Computed values

At the DFT-HSE06 level, NaBeAs [P63/mmc] shows a net magnetic moment of 0.00 μB/atom.
At the DFT-r2SCAN level, LuZnSn [#186] shows a net magnetic moment of 0.00 μB/atom.
According to DFT-r2SCAN, tantalum pentoxide [#59] has a net magnetic moment of 0.00 μB/atom.
According to HSEsol, BeZnGe2Sb4 [#121] has a net magnetic moment of 0.00 μB/atom.
According to DFT-r2SCAN, bilayer ruthenate Ca3Ru2O7 (remark: the magnetic order is undecided) has a net magnetic moment of 0.33 μB/atom.
At the r2SCAN+rVV10 level, BaSn3S4 [P21/c] shows a net magnetic moment of 0.00 μB/atom.
According to DFT-r2SCAN, LaAg6Ga2 [#123] has a net magnetic moment of 0.00 μB/atom.
According to DFT-HSE06, CdPt3O6 [#65] has a net magnetic moment of 0.00 μB/atom.